outward diffusion of F at the Si-terminated ZrSi2(021) surface, axes c < a < b, the most weakly bound atom of an adsorbed layer of 4.9 F atoms/nm² (3 per cell), with the others left on the surface, from its most stable site up to 2.58 Å deep to that on the surface by r2SCAN+rVV10 on rescaled rev-vdW-DF2 geometries (remark: not checked against measurements; metastable, as a structure with another adatom moved lies lower; the saddle leads to a state with another adatom moved; not the effective barrier, as the route passes a lower minimum that would trap the atom) → transition-state energy relative to the initial state, excluding zero-point energy 0.88 eV
outward F diffusion at NiSi2(111) (Si-terminated), F coverage 9.8 nm⁻² (5 per cell), least strongly bound atom, lowest-energy site at depth 2.58–5.16 Å → lowest-energy subsurface site at depth ≤ 2.58 Å, others stay on the surface by BEEF-vdW on rescaled rev-vdW-DF2 geometries (remark: not checked against measurements; a whole plane shifted sideways, so it may depend on the slab's size; not the effective barrier, as the route passes a lower minimum that would trap the atom) → transition-state energy relative to the initial state, excluding zero-point energy 0.56 eV
outward S diffusion at ScSi(010) (Sc-terminated), c < a < b setting, S coverage 1.7 nm⁻², lowest-energy subsurface site (depth ≤ 2.15 Å) → lowest-energy surface site by r2SCAN+rVV10 on rescaled rev-vdW-DF2 geometries (remark: not checked against measurements; run without spin, though it may be magnetic; metastable, as a structure with a displaced host atom lies over 1 eV lower; a whole plane shifted sideways, so it may depend on the slab's size; a lower route may have been missed; the saddle leads to a state with a displaced host atom; not the effective barrier, as the route passes a lower minimum that would trap the atom) → transition-state energy relative to the initial state, excluding zero-point energy 0.02 eV
outward diffusion of Cl at the Si/Ti-terminated C54-TiSi2(131) surface, axes a < b < c, 1.4 Cl atoms/nm², from its most stable site 2.15 to 4.3 Å deep to that on the surface by BEEF-vdW on rescaled rev-vdW-DF2 geometries (remark: not checked against measurements; a host atom moved far off its site; metastable, as a structure with a displaced host atom lies over 1 eV lower; the saddle leads to a state with a displaced host atom; not the effective barrier, as the route passes a lower minimum that would trap the atom) → transition-state energy relative to the initial state, excluding zero-point energy 0.05 eV